First-principles data

Compound	Method	Shortest bond from adsorbate C to surface Mo [Å]	C-C bond length within the adsorbate [Å]	C-H bond length within the adsorbate [Å]
CHC adsorbed on the Mo (110) facet	rev-vdW-DF2	2.02	1.40	1.10